Within MACE-MPA-0 (machine-learned potential), CaTiH4 in R-3m (on the lattice of SrTiH4) is found to have an elastic constant C44 of 39.24 GPa, a Poisson's ratio (Voigt–Reuss–Hill average) of 0.131, a vL (polycrystal) of 6.054 km/s, a transverse acoustic velocity vT in polycrystalline form of 3.945 km/s and an elastic Debye temperature θD of 584.7 K.

Mg2HfAl in P4/mmm was studied in MACE-MPA-0 (machine-learned potential), where its elastic constant C44 equals 68.29 GPa and its Poisson's ratio (Voigt–Reuss–Hill average) equals 0.208.

tetragonal TiAu2In in P4/mmm was studied in SevenNet-l3i5 (machine-learned potential) (remark: doubtful: it relaxed to a cell whose proportions differ from the given one's by over 8%), where its elastic constant C44 equals 18.75 GPa, its Poisson's ratio (Voigt–Reuss–Hill average) equals 0.438, its vL (polycrystal) equals 3.286 km/s, its transverse acoustic velocity vT in polycrystalline form equals 1.091 km/s and its elastic Debye temperature θD equals 139.1 K.

Within MACE-MPA-0 (machine-learned potential), tetragonal Cu9Hg2Ge in P4/mmm (on the lattice of Cu9Zn2Ge) is found to have an elastic constant C44 of 83.59 GPa, a Poisson's ratio (Voigt–Reuss–Hill average) of 0.372, a vL (polycrystal) of 4.724 km/s, a transverse acoustic velocity vT in polycrystalline form of 2.135 km/s and an elastic Debye temperature θD of 308.4 K.

tetragonal SrPtSn3 in I4mm was studied in PET-OMat-S (machine-learned potential), where its elastic constant C44 equals 13.81 GPa, its Poisson's ratio (Voigt–Reuss–Hill average) equals 0.372, its vL (polycrystal) equals 3.285 km/s, its transverse acoustic velocity vT in polycrystalline form equals 1.482 km/s and its elastic Debye temperature θD equals 165.7 K.

Within PET-OMAD-S+D3(BJ) (machine-learned potential), trigonal Ga3AlTeSe3 in P3m1 is found to have an elastic constant C44 of 13.15 GPa and a Poisson's ratio (Voigt–Reuss–Hill average) of 0.261.

rhombohedral Mg4Pd3Cu in R-3m was studied in PET-OMat-S (machine-learned potential), where its elastic constant C44 equals 20.40 GPa, its Poisson's ratio (Voigt–Reuss–Hill average) equals 0.389, its vL (polycrystal) equals 4.288 km/s, its transverse acoustic velocity vT in polycrystalline form equals 1.829 km/s and its elastic Debye temperature θD equals 243.9 K.

hexagonal Ta2VCo3 in P6_3/mmc was studied in MACE-MPA-0 (machine-learned potential), where its elastic constant C44 equals 58.71 GPa, its Poisson's ratio (Voigt–Reuss–Hill average) equals 0.332, its vL (polycrystal) equals 5.103 km/s, its transverse acoustic velocity vT in polycrystalline form equals 2.557 km/s and its elastic Debye temperature θD equals 361.2 K.

Nb2TiTa2C5 in R3m was studied in SevenNet-l3i5 (machine-learned potential), where its elastic constant C44 equals 201.9 GPa, its Poisson's ratio (Voigt–Reuss–Hill average) equals 0.262, its vL (polycrystal) equals 7.214 km/s, its transverse acoustic velocity vT in polycrystalline form equals 4.099 km/s and its elastic Debye temperature θD equals 607.8 K.

Within SevenNet-0 (machine-learned potential), trigonal TiV3In2B2 in P3m1 is found to have an elastic constant C44 of 46.62 GPa, a Poisson's ratio (Voigt–Reuss–Hill average) of 0.328, a vL (polycrystal) of 5.247 km/s, a transverse acoustic velocity vT in polycrystalline form of 2.654 km/s and an elastic Debye temperature θD of 362.4 K.

tetragonal Co5CuGa4 in P4/mmm was studied in PET-OMat-S (machine-learned potential), where its elastic constant C44 equals 108.8 GPa, its Poisson's ratio (Voigt–Reuss–Hill average) equals 0.320, its vL (polycrystal) equals 5.450 km/s, its transverse acoustic velocity vT in polycrystalline form equals 2.806 km/s and its elastic Debye temperature θD equals 410.7 K.

Within SevenNet-l3i5 (machine-learned potential), tetragonal Al4CN2S in I-42m is found to have an elastic constant C44 of 102.4 GPa, a Poisson's ratio (Voigt–Reuss–Hill average) of 0.300, a vL (polycrystal) of 9.167 km/s, a transverse acoustic velocity vT in polycrystalline form of 4.897 km/s and an elastic Debye temperature θD of 697.6 K.

Within PET-OMat-S (machine-learned potential), CoWAs2 in P63/mmc is found to have an elastic constant C44 of 121.4 GPa, a Poisson's ratio (Voigt–Reuss–Hill average) of 0.315, a vL (polycrystal) of 4.958 km/s, a transverse acoustic velocity vT in polycrystalline form of 2.578 km/s and an elastic Debye temperature θD of 347.1 K.

Within r2SCAN meta-GGA, Cs3SO4H in P-43m (on the lattice of Cs3SO4F) is found to have an elastic constant C44 of 11.04 GPa, a Poisson's ratio (Voigt–Reuss–Hill average) of 0.293, a vL (polycrystal) of 3.206 km/s, a transverse acoustic velocity vT in polycrystalline form of 1.736 km/s and an elastic Debye temperature θD of 202.2 K.

trigonal GaAl2P3 in P3m1 was studied in PET-OMat-S (machine-learned potential), where its elastic constant C44 equals 42.81 GPa, its Poisson's ratio (Voigt–Reuss–Hill average) equals 0.248, its calculated Vickers hardness (empirical relation) equals 7.281 GPa, its vL (polycrystal) equals 7.080 km/s, its transverse acoustic velocity vT in polycrystalline form equals 4.098 km/s and its elastic Debye temperature θD equals 491.8 K.

Within PET-OMAD-S (machine-learned potential), Sr4N2HCl in R-3m is found to have an elastic constant C44 of 32.56 GPa, a Poisson's ratio (Voigt–Reuss–Hill average) of 0.215, a vL (polycrystal) of 4.879 km/s, a transverse acoustic velocity vT in polycrystalline form of 2.941 km/s and an elastic Debye temperature θD of 352.4 K.

rhombohedral Rh4Ni in R-3m was studied in PET-OMat-S (machine-learned potential), where its elastic constant C44 equals 116.3 GPa, its Poisson's ratio (Voigt–Reuss–Hill average) equals 0.265, its vL (polycrystal) equals 5.912 km/s, its transverse acoustic velocity vT in polycrystalline form equals 3.341 km/s and its elastic Debye temperature θD equals 464.6 K.

tetragonal Ta8Ni in I4/mmm was studied in EAM (force field), where its elastic constant C44 equals 84.13 GPa, its Poisson's ratio (Voigt–Reuss–Hill average) equals 0.355, its vL (polycrystal) equals 3.882 km/s, its transverse acoustic velocity vT in polycrystalline form equals 1.841 km/s and its elastic Debye temperature θD equals 238.6 K.

Ti2Co3Mg2 in R3m was studied in SevenNet-l3i5 (machine-learned potential), where its elastic constant C44 equals 24.96 GPa, its Poisson's ratio (Voigt–Reuss–Hill average) equals 0.399, its vL (polycrystal) equals 4.910 km/s, its transverse acoustic velocity vT in polycrystalline form equals 2.014 km/s and its elastic Debye temperature θD equals 279.3 K.

Within SevenNet-0 (machine-learned potential), hexagonal V3Nb3Ge2Si in P-62m is found to have an elastic constant C44 of 51.11 GPa, a Poisson's ratio (Voigt–Reuss–Hill average) of 0.389, a vL (polycrystal) of 5.447 km/s, a transverse acoustic velocity vT in polycrystalline form of 2.323 km/s and an elastic Debye temperature θD of 315.3 K.

Within PET-MAD-S 1.6+D3(BJ) (machine-learned potential), RbTlSc2S4 in P-6m2 is found to have an elastic constant C44 of 28.60 GPa, a Poisson's ratio (Voigt–Reuss–Hill average) of 0.247, a vL (polycrystal) of 4.582 km/s, a transverse acoustic velocity vT in polycrystalline form of 2.658 km/s and an elastic Debye temperature θD of 307.0 K.

Within PET-OMat-S (machine-learned potential), tetragonal CaCoNiGe2 in I-4m2 is found to have an elastic constant C44 of 54.24 GPa, a Poisson's ratio (Voigt–Reuss–Hill average) of 0.308, a vL (polycrystal) of 4.748 km/s, a transverse acoustic velocity vT in polycrystalline form of 2.502 km/s and an elastic Debye temperature θD of 326.9 K.

Within MACE-MPA-0 (machine-learned potential), tetragonal WPd8 in I4/mmm is found to have an elastic constant C44 of 94.50 GPa, a Poisson's ratio (Voigt–Reuss–Hill average) of 0.332, a vL (polycrystal) of 4.676 km/s, a transverse acoustic velocity vT in polycrystalline form of 2.344 km/s and an elastic Debye temperature θD of 314.9 K.

hexagonal SrRh6Sn3Bi in P-6m2 was studied in PET-OMAD-S (machine-learned potential), where its elastic constant C44 equals 60.67 GPa, its Poisson's ratio (Voigt–Reuss–Hill average) equals 0.346, its vL (polycrystal) equals 4.482 km/s, its transverse acoustic velocity vT in polycrystalline form equals 2.176 km/s and its elastic Debye temperature θD equals 275.2 K.

tetragonal AgAl5 in P4/mmm was studied in PET-OMat-S (machine-learned potential), where its elastic constant C44 equals 18.98 GPa, its Poisson's ratio (Voigt–Reuss–Hill average) equals 0.381, its vL (polycrystal) equals 5.086 km/s, its transverse acoustic velocity vT in polycrystalline form equals 2.228 km/s and its elastic Debye temperature θD equals 293.5 K.

rhombohedral Sc6C3N2 in R-3m was studied in r2SCAN meta-GGA, where its elastic constant C44 equals 70.33 GPa, its Poisson's ratio (Voigt–Reuss–Hill average) equals 0.330, its vL (polycrystal) equals 7.539 km/s, its transverse acoustic velocity vT in polycrystalline form equals 3.796 km/s and its elastic Debye temperature θD equals 510.4 K.

rhombohedral YNiAl4Si2 in R-3m was studied in PET-OMat-S (machine-learned potential), where its elastic constant C44 equals 50.45 GPa, its Poisson's ratio (Voigt–Reuss–Hill average) equals 0.263, its vL (polycrystal) equals 6.380 km/s, its transverse acoustic velocity vT in polycrystalline form equals 3.619 km/s and its elastic Debye temperature θD equals 454.9 K.

Ru5Ni2Si2Ge2 in P3m1 was studied in PET-OMat-S (machine-learned potential), where its elastic constant C44 equals 26.15 GPa, its Poisson's ratio (Voigt–Reuss–Hill average) equals 0.394, its vL (polycrystal) equals 5.398 km/s, its transverse acoustic velocity vT in polycrystalline form equals 2.255 km/s and its elastic Debye temperature θD equals 316.8 K.

rhombohedral Ta2Nb3Ti2 in R-3m was studied in PET-OMat-S (machine-learned potential), where its elastic constant C44 equals 19.57 GPa, its Poisson's ratio (Voigt–Reuss–Hill average) equals 0.438, its vL (polycrystal) equals 4.205 km/s, its transverse acoustic velocity vT in polycrystalline form equals 1.394 km/s and its elastic Debye temperature θD equals 180.5 K.

WRu8 in I4/mmm was studied in MACE-MPA-0 (machine-learned potential), where its elastic constant C44 equals 236.2 GPa, its Poisson's ratio (Voigt–Reuss–Hill average) equals 0.262, its vL (polycrystal) equals 6.716 km/s, its transverse acoustic velocity vT in polycrystalline form equals 3.812 km/s and its elastic Debye temperature θD equals 520.1 K.

Within PET-OMat-S (machine-learned potential), Hf5Pd3 in P4/mmm is found to have an elastic constant C44 of 52.75 GPa, a Poisson's ratio (Voigt–Reuss–Hill average) of 0.360, a vL (polycrystal) of 3.749 km/s, a transverse acoustic velocity vT in polycrystalline form of 1.755 km/s and an elastic Debye temperature θD of 219.3 K.

Within r²SCAN+D3(BJ), trigonal TiPt2S3Se3 in P3m1 (on the lattice of HfPt2S3Se3) is found to have an elastic constant C44 of 17.05 GPa and a Poisson's ratio (Voigt–Reuss–Hill average) of 0.194.